Within r2SCAN+U, Na3LiCrSbO6 in C2, #5 is found to have a sizes of spin moments (with spin-orbit coupling, Cr) of 2.47 μB. Mg4PdPt3 in R-3m was studied in r2SCAN, where its states at the Fermi level equals 0.37 per eV per atom. Pd8GaTe2 in Immm, #71 was studied in r2SCAN, where its states at the Fermi level equals 0.51 per eV per atom. Within HSE06, Rb3Y3NbS8 in R-3m, #166 is found to have a calculated band gap of 1.3 eV. Within r2SCAN+rVV10, C12H40As2Mn3N8S8 in P-1 is found to have a bulk modulus of 14 GPa. Zr2CoGe in Pmn21 was studied in r2SCAN, where its formation energy equals -0.6 eV per atom. Ba2In3Ga5 in P-4m2 was studied in r2SCAN, where its interband ε2 (3 eV) equals 17 and its interband ε2 (5 eV) equals 4.6. Zr2RuGa3 in P63/mmc, #194 was studied in r2SCAN, where its volume equals 17 Å³ per atom. Within r2SCAN+rVV10, AgSn2Te4 in R-3m, #166 is found to have an absorption of a small sphere in water (400 to 700 nm) of 11 μm²/μm³ and an absorption of a small sphere in water (700 to 1350 nm) of 7.0 μm²/μm³. LaSnTe in I4/mmm, #139 was studied in r2SCAN+rVV10, where its formation energy equals -1.3 eV per atom. Within r2SCAN, RhNb3S6 in P-1, #2 is found to have an absorption of a small sphere in water (400 to 700 nm) of 16 μm²/μm³ and an absorption of a small sphere in water (700 to 1350 nm) of 6.5 μm²/μm³. Within r2SCAN, Zr2PdGa3 in P63/mmc, #194 is found to have a field gradient Vzz (Zr) of 1.11 ×10²¹ V/m², a field gradient's asymmetry (Zr) of 0.00, a quadrupole coupling size (Zr) of 4.70 MHz, a highest NQR line (Zr) of 1.41 MHz, a field gradient Vzz (Pd) of 2.66 ×10²¹ V/m² and a field gradient's asymmetry (Pd) of 0.00. Within r2SCAN, La5Fe2B6 in R-3m is found to have a volume of 17 Å³ per atom. Hf4FePd in P4/mcc, #124 was studied in r2SCAN, where its volume equals 19 Å³ per atom. AgIr4S8 in C2/m was studied in r2SCAN, where its states at the Fermi level per eV per atom of its element (Ag 4d) equals 0.009, its states at the Fermi level per eV per atom of its element (Ir 5d) equals 0.38 and its states at the Fermi level per eV per atom of its element (S 3p) equals 0.31. Within r2SCAN, Hf6Co5Ru in Immm, #71 is found to have a field gradient Vzz (Ru) of -0.91 ×10²¹ V/m², a field gradient's asymmetry (Ru) of 0.64, a quadrupole coupling size (Ru) of 10.1 MHz and a highest NQR line (Ru) of 2.85 MHz. C12H8Cl3NO2S in P-1, #2 was studied in r2SCAN+rVV10, where its electron mass (at 17° from [10−1]) equals 3.3 m_e, its electron mass (at 18° from b) equals 5.7 m_e and its electron mass (at 16° from [1−11]) equals 13 m_e. Within r2SCAN, Mg5ZrAg4 in P4/mmm, #123 is found to have a volume of 19 Å³ per atom. Within r2SCAN+rVV10, MgSe2 in C2/m, #12 is found to have a formation energy of -0.9 eV per atom. Y2CoPtO6 in P21/c, #14 was studied in r2SCAN+U, where its magnetic moment equals 0.3 μB per atom. LiVSeS in P63mc, #186 was studied in r2SCAN, where its energy above hull equals 55 meV/atom, its cohesive energy equals 4.15 eV/atom and its density equals 4.29 g/cm³. Within r2SCAN, VCrNiPt in Pmmm, #47 is found to have a states at the Fermi level per eV per atom of its element (V 3d) of 0.76, a states at the Fermi level per eV per atom of its element (Cr 3d) of 0.90, a states at the Fermi level per eV per atom of its element (Ni 3d) of 0.67 and a states at the Fermi level per eV per atom of its element (Pt 5d) of 0.36. AgMnCr4S8 in F-43m, #216 was studied in r2SCAN, where its site moments (Ag) equals -0.09 μB, its site moments (Mn) equals 4.07 μB and its site moments (Cr) equals 2.79 μB. YUAsO in P4/nmm, #129 was studied in r2SCAN, where its formation energy equals -1.9 eV per atom.